α-quartz SiO2 (P3221), C on Si's site, charge +1, C1 symmetry, local vibrational mode: the highest of 2 by r²SCAN (remark: its lab check passed, but had no case like this) => harmonic wavenumber 1531 cm-1, harmonic LVM frequency (defect carbon as ¹³C instead of ¹²C) 1491 cm-1, harmonic frequency ω with an O atom 1.27 Å away from the defect's C labeled as ¹⁸O instead of ¹⁶O 1518 cm-1
otherwise H-covered Si(110), band of the wag of SiH2 bonded to Ge and Si (one mode per cell) at the reacting site after the step Si2H6(g) → Si2H5* + H* (at two bonded surface atoms (bare Ge and bare Ge)), 1.3 nm² cell by r²SCAN+rVV10 (remark: the product may have lower forms) => harmonic wavenumber 723 cm-1, vibrational wavenumber in the harmonic approximation with hydrogen exchanged for deuterium 548 cm-1
4H-SiC (P6₃mc, no. 186), H interstitial defect (Hᵢ), 4H polytype, charge -1, C3v symmetry, local vibrational mode: the highest of 2 by PBEsol at r²SCAN's lattice => harmonic wavenumber for a supercell of 96 lattice sites with single-k-point sampling 1453 cm-1
(0001) surface of β-Si₃N₄ bearing 6.0 NH₂ and 6.0 NH per square nanometer, band of the symmetric N-H stretch of weakly hydrogen-bonded NH2 bonded to Si (the higher in wavenumber of 2 such; 3 modes per cell) at the reacting site after the step N-H* + MoCl5 → N-MoCl4* + HCl, 1.5 nm² per periodic cell by r²SCAN+rVV10 (remark: such values missed their lab check in r2SCAN+rVV10; the product may have lower forms) => harmonic vibrational frequency (intensity-weighted average) 3513 cm-1, vibrational wavenumber in the harmonic approximation with hydrogen exchanged for deuterium 2542 cm-1
baddeleyite (ZrO₂), O-O pair (Oᵢ–Oᵢ), charge +2, C1 symmetry, local vibrational mode: the 2nd highest of 2 by HSE06 at r²SCAN's lattice (remark: its lab check passed, but had no case like this; may lie within the host's longitudinal optical band) => harmonic wavenumber 962 cm-1
hydroxylated monoclinic HfO₂(-111) slab carrying 2.3 bridging and 2.3 terminal OH groups per square nanometer, band of the C-C stretch of CH bonded to two C (the 2nd highest in wavenumber of 3 such; one mode per cell) at the reacting site after the step OH* + aniline → NHPh* + H2O, 1.3 nm² per periodic cell by r²SCAN+rVV10 (remark: such values missed their lab check in r2SCAN+rVV10; the product may have lower forms) => harmonic wavenumber 1367 cm-1
hydroxylated α-Al2O3(0001), with 15.3 bridging OH per nm², loss peak (mostly the O-H stretch of OH bonded to two Al; the lower in wavenumber of 2 such) in the infrared difference spectrum (after less before, reacting groups only, field normal to the surface, 20 cm-1 line width) of the step O-H* + SiMe3(NMe2) → O-SiMe3* + HNMe2, 1.4 nm² cell by r²SCAN+rVV10 (remark: such values missed their lab check in r2SCAN+rVV10; the product may have lower forms) => harmonic wavenumber 3806 cm-1
(2×1)-reconstructed Ge(100) surface with each dimer capped by one OH and one H and all OH on the same side of the row, band of the antisymmetric deformation of CH3 bonded to N (mixed with the antisymmetric deformation of CH3 bonded to C; scissor of CH2 bonded to C and N; 6 modes per cell) at the reacting site after the step O-H* + Hf(NEtMe)4 → O-Hf(NEtMe)3* + HNEtMe, 1.3 nm² per periodic cell by r²SCAN+rVV10 (remark: the product may have lower forms) => harmonic vibrational frequency (intensity-weighted average) 1478 cm-1, vibrational wavenumber in the harmonic approximation with hydrogen exchanged for deuterium 1061 cm-1